With B2GP-PLYP-D3(BJ)//ωB97X-D3(BJ), we obtain for the NiO⁻ + OH channel of dissociative attachment to NiO(OH) in the gas phase (remark: not checked against measurements; a ground state's spin is unsure) a 0 K thermochemical threshold energy of 1.81 eV.
Calculations on O interstitial at the asymmetric 64° (8 -9 1 12)/(3 2 -5 -18) grain boundary in hcp Ru (site ranked 99 of 159 from the most stable by a learned potential, 0.8 solute atoms per nm²) with RPBE (remark: not checked against measurements) yield a segregation energy vs. lowest-energy bulk site in Ru (E_seg < 0: bound) of -0.63 eV.
Calculations on CO-precovered Rh(111) (9.9 CO per nm²) with adsorbed CH₃CHCH₂ (1.01 nm² cell) with rev-vdW-DF2 yield a nearest surface Rh distance from adsorbate C of 2.22 Å, a longest intra-adsorbate C-H bond length of 1.12 Å and a length of the longest C-C bond within the adsorbed species of 1.49 Å.
Calculations on fcc Al(100) with 7.8 O atoms per nm², deposited at random and annealed (mean of 2 samples, 128 Å² surface cell) with LAK + Boltzmann transport (remark: the same calculation in r2SCAN missed its lab check) yield a non-specularity 1 − p of electron scattering (0 if specular) of 0.741 and a Δρ·d per surface, thick-film limit of 8.59 μΩ cm nm.
Calculations on a nitrogen interstitial (Nᵢ) in diamond cubic Si (charge 0, Cs symmetry) with RPBE at r²SCAN's lattice yield a mean N–Si distance over 3 neighbors of the defect N atom in a 64-site cell with one k-point of 1.765 Å.
With DFT-HSE06, we obtain for a palladium dopant on a hafnium site (PdHf) in baddeleyite-type HfO₂ (net spin 1 μB at charge -1 and 0 μB at charge -2, in a metastable form at charge -2) (remark: a lower electronic state was found; the host also self-traps holes; such barriers missed their lab check, and real ones can be far lower) a height of the crossing point above the initial-state minimum in the configuration coordinate diagram, hole capture at q = -2 of 1.42 eV and an E_b (Marcus), hole capture, q = -2 of 1.18 eV.
With scalar-relativistic r²SCAN, we obtain for an isolated pair of neutral Tc atoms (lowest electronic state found) a ΔE from the lowest to the next-lowest electronic configuration found at R = 1.5 Å of 0.46 eV, a ΔE from the lowest to the next-lowest electronic configuration found at R = 1.6 Å of 0.51 eV, a ΔE from the lowest to the next-lowest electronic configuration found at R = 1.8 Å of 0.49 eV and a ΔE from the lowest to the next-lowest electronic configuration found at R = 2 Å of 0.17 eV.
Calculations on BaCd₁₁ (I4₁/amd) (r2SCAN structure) with r²SCAN + Boltzmann transport with a constant mean free path (remark: not checked against measurements) yield a transverse orbital magnetoresistance Δρ/ρ at Bλ = 100 T nm (averaged over three axes) of 4.8 %, a transverse orbital magnetoresistance Δρ/ρ at Bλ = 1000 T nm (averaged over three axes) of 75 %, an orbital magnetoresistance with field parallel to current (average of three axes, B times mean free path = 100 T nm) of 2.5 % and an orbital magnetoresistance with field parallel to current (average of three axes, B times mean free path = 1000 T nm) of 25 %.
With RPBE, we obtain for the fcc-Cu(111)/FeB-structured HfSi(010) heterointerface (listed from the bottom up, matched at 12:2 surface cells, strained by up to 2.3%, each crystal's close-packed rows turned from the last one's by 1°) (remark: the same calculation in r2SCAN missed its lab check; an idealized interface) a Cu/HfSi work of adhesion, Cu lower and HfSi upper of 2.02 J/m2.
Calculations on the jump of one host Al atom into a neighboring Al vacancy in Al₂Y (Fd-3m) (2.78 Å jump with fractional vector 0, -0.25, 0.25) with DFT-PBEsol (remark: not checked against measurements) yield a migration barrier of 0.81 eV.
Calculations on a titanium dopant on an aluminum site (TiAl) in AlSb (F-43m) with DD-RSH-CAM (remark: this method missed its lab check on levels) yield a zero-phonon line (ZPL) for electron capture at q = 0 of 0.96 eV, a relaxation energy for electron capture in charge state 0 of 0.10 eV, a PL peak position for radiative electron capture by the 0 charge state of 0.86 eV and a spectral width of the emission at room temperature (e⁻ capture, initial q = 0) of 0.17 eV.
With scalar-relativistic ωB97M-V, we obtain for the K + Ge system (two neutral atoms in free space) (lowest electronic state found, spin-unrestricted) (remark: unlike r2SCAN's) a number of spin-up minus spin-down electrons with the atoms 0.3 Å apart of 1 and a number of spin-up minus spin-down electrons with the atoms 0.5 Å apart of 1.
Calculations on HF adsorbed on fluorinated β-Ga2O3(010), with 2.9 terminal F and 8.7 bridging F per nm² (coverage 0.73 per nm², intact) with RPA+rSE@PBEsol//r²SCAN+rVV10 (remark: not checked against measurements; the surface is metastable, as it has a lower form) yield an E_ad (negative values indicate attraction to the surface) of -1.22 eV.
Calculations on the gas-phase dissociative ionization e⁻ + Si(NMe2)2(OEt) → Si(NMe2)(OEt) + NMe2⁺ + 2 e⁻ with PBE0-D3(BJ)//ωB97X-D3(BJ) (remark: not checked against measurements; a ground state's spin is unsure; the ion is taken intact, though it has a lower isomer) yield a 0 K thermochemical threshold energy of 10.59 eV.
With binary-encounter-Bethe (BEB) theory on Hartree-Fock orbitals with an ωB97M-V threshold, we obtain for gaseous WH (name: tungsten monohydride) (remark: not checked against measurements; its ionization threshold is unsure; Hartree-Fock's electronic state may differ from DFT's) a maximum total EI cross section of 7.15 Å² and an incident electron energy at maximum ionization cross section of 56 eV.
Calculations on the gas-phase reaction AlH3(PH3) → AlH3 + PH3 with a collision-limit estimate on CCSD(T)//PBE0-D3(BJ) (remark: not checked against measurements) yield a log₁₀ of the upper-bound high-pressure-limit rate coefficient in s⁻¹ at 200 °C of 10.2, a log₁₀ of the upper-bound high-pressure-limit rate coefficient in s⁻¹ at 300 °C of 11.2 and a log₁₀ of the upper-bound high-pressure-limit rate coefficient in s⁻¹ at 400 °C of 11.9.
With r²SCAN+rVV10 with HSE06 band edges, we obtain for a boron dopant on a tungsten site (BW) in 2H-WS₂ (P6₃/mmc) (remark: this method missed its lab check on levels) a zero-phonon line (ZPL) for electron capture at q = 0 of 1.13 eV, a relaxation energy for electron capture in charge state 0 of 0.04 eV and a spectral width of the emission at room temperature (e⁻ capture, initial q = 0) of 0.11 eV.
Calculations on the gas-phase reaction CdMe2 + HF → CdMeF + CH4 with r²SCAN-D4//PBE0-D3(BJ) (remark: not checked against measurements) yield a 298 K reaction enthalpy of -95.1 kJ/mol.
Calculations on Ba2Mg17 (R-3m) (r2SCAN structure) with HSE06 + Boltzmann transport with a constant mean free path (remark: the same calculation in r2SCAN missed its lab check) yield a Hall carrier concentration n_H at 295 K (from the magnitude of the mean R_H) of 1.25 ×10²² cm⁻³ and a Hall mobility per nm of mean free path at 295 K of 2.30 cm2/V·s.
Calculations on the gas-phase NiCl₂ + NH₃ → NiH(NH₂)Cl₂ oxidative addition transition state (singlet path) with ωB97X-V yield a bond-breaking N···H distance of 1.95 Å, a N–H Mayer BO (bond being broken) of 0.20, a Ni···N separation in the nascent bond of 1.78 Å, a Mayer bond order between the bond-forming Ni and N atoms of 1.04, a Ni···H separation in the nascent bond of 1.40 Å and a Mayer bond order between the bond-forming Ni and H atoms of 0.72.
Calculations on a Zn atom (bonded to 5 O; to 4 O without the defect; 2.52 Å from the defect) at interstitial H (charge -1; as a hydroxyl; nearest metals Zn at 2.5 Å, In at 2.7 Å, Ga at 2.7 Å, Ga at 2.9 Å and Ga at 3.0 Å) in amorphous mixed oxide of indium, gallium and zinc in the atomic proportions 2:1:2 with LAK on r²SCAN geometries (remark: such values missed their lab check; a learned potential made the glass; it may ionize in a larger cell; metals trap two of the electrons, and in HSE06 such forms are almost never as stable as charge +1; includes a lasting rearrangement of the glass) yield a nuclear quadrupole coupling constant C_Q of ⁶⁷Zn of -16.8 MHz.
With RPBE//rev-vdW-DF2, we obtain for SiClN(CH₃)₂* → SiN(CH₃)₂* + Cl* on the Si-terminated (10-11) surface of hexagonal MoSi₂ (remark: not checked against measurements) a reaction energy at infinite separation of the adsorbed species of -0.41 eV.
Calculations on a surface N atom (bonded to 5 Ti, and to Mo of the adsorbate; 0.1 Å below the adsorbate-free surface's top heavy atom) beside the adsorbed product of the step MoO2Cl* → MoO2* + Cl* (earlier: MoO2Cl2 dissociates at its bond to Cl) on bare TiN(100) (coverage 0.86 per nm²) with r²SCAN+rVV10 (remark: the product may have lower forms) yield a shortest N–Ti bond length of 1.98 Å, a maximum bond distance r_max(N–Ti) of 2.26 Å and a substrate–adsorbate bond distance d(N–Mo) of 1.90 Å.
With rev-vdW-DF2//r²SCAN+rVV10, we obtain for the reaction Mo(CO)6 → Mo(CO)5* + CO* on Mo(110) with a (2×1) array of threefold-coordinated O adatoms at a coverage of 0.5 ML (1.12 nm² cell) (remark: not checked against measurements) a reaction energy with the products still adsorbed, referenced to the separated reactants of -0.83 eV.